Computed values

Si2Sb2TeS5 [P1]
functional: HSE06+D3(BJ)
remark: doubtful: it includes the strain energy of another functional's geometry
SiSbTe3–SiSbS3 mixing energy (R-3 endmembers as reference): 5.864 meV atom⁻¹